Computed values

- B2InMg3 [P3m1, trigonal], spin-orbit: if heavy: phonons alone in r2SCAN, at 300 K phonon-limited resistivity at 300 K in r2SCAN, with any correction for spin-orbit coupling 9.76 μΩ cm, mean free path of electrons at 300 K in r2SCAN, with any correction for spin-orbit coupling 14.5 nm
- Al2LiPt [Fm-3m, cubic], spin-orbit: if heavy: the Boltzmann equation for a metal (on r2SCAN's electron-phonon coupling, with PBEsol's spin-orbit correction) phonon-limited resistivity at 300 K in r2SCAN, with any correction for spin-orbit coupling 6.80 μΩ cm, phonon-limited resistivity at 300 K along the best direction in r2SCAN, with any correction for spin-orbit coupling 6.80 μΩ cm, ratio of the highest to the lowest resistivity by direction in r2SCAN, with any correction for spin-orbit coupling 1.00, mean free path of electrons at 300 K in r2SCAN, with any correction for spin-orbit coupling 18.6 nm, Drude lifetime of the electrons at 300 K 16.1 fs, resistivity at 300 K of a square wire 8 nm wide in r2SCAN, with any correction for spin-orbit coupling 18.2 μΩ cm
- CuPd5Zn3 [I4mm, tetragonal], spin-orbit: if heavy: phonons alone in r2SCAN, at 300 K phonon-limited resistivity at 300 K in r2SCAN, with any correction for spin-orbit coupling 3.73 μΩ cm, mean free path of electrons at 300 K in r2SCAN, with any correction for spin-orbit coupling 36.9 nm
- MgZr2N3 [P-3m1], spin-orbit: if heavy: phonons alone in r2SCAN, at 300 K phonon-limited resistivity at 300 K in r2SCAN, with any correction for spin-orbit coupling 64.76 μΩ cm, mean free path of electrons at 300 K in r2SCAN, with any correction for spin-orbit coupling 2.9 nm